Computed values

1. C4Hf3Ta (Pm-3m): TPSS (remark: doubtful) DOS within ~0.4 eV of E_F 0.194 states/eV per atom
2. D019 Mg0.75Cd0.25: DFT-LDA (remark: doubtful: the k-mesh, or the interpolation on it, may be too coarse) DOS within ~0.4 eV of E_F 0.327 states/eV per atom
3. rock-salt niobium carbide (Fm-3m): GGA-PBE DOS within ~0.4 eV of E_F 0.372 states/eV per atom, direction-averaged Drude plasma frequency 7.439 eV, ⟨ρλ⟩ (orientational average) 7.189 10⁻¹⁶ Ω m²
4. rock-salt ScSe (Fm-3m): SCAN DOS within ~0.4 eV of E_F 0.553 states/eV per atom
5. fluorite-type niobium dihydride: DFT-LDA DOS within ~0.4 eV of E_F 0.337 states/eV per atom
6. AlB2-type yttrium diboride (P6/mmm): GGA-PBE DOS within ~0.4 eV of E_F 0.333 states/eV per atom
7. CsCl-type AlIr: r2SCAN meta-GGA (remark: doubtful) DOS within ~0.4 eV of E_F 0.244 states/eV per atom
8. NiSe2 (nickel diselenide) (Pa-3): r²SCAN+rVV10 DOS within ~0.4 eV of E_F 0.606 states/eV per atom
9. body-centered tetragonal indium: GGA-PBE DOS within ~0.4 eV of E_F 0.435 states/eV per atom
10. ZrTaC2 (P4/nmm), 2 + 2 superlattice: GGA-PBEsol DOS within ~0.4 eV of E_F 0.261 states/eV per atom
11. Ti4C3N (Pm-3m): GGA-PBEsol DOS within ~0.4 eV of E_F 0.230 states/eV per atom, isotropic shear modulus μ (Hill approximation) 208.1 GPa, Hill-averaged Young's modulus 499.9 GPa, highest zone-center phonon frequency of the computed cell 605.4 1/cm, formation energy referenced to the Fm-3m phases of TiC and TiN -31.90 meV/atom, Poisson's ratio (Hill) 0.201
12. Pd (palladium): PW91 (remark: doubtful) DOS within ~0.4 eV of E_F 1.601 states/eV per atom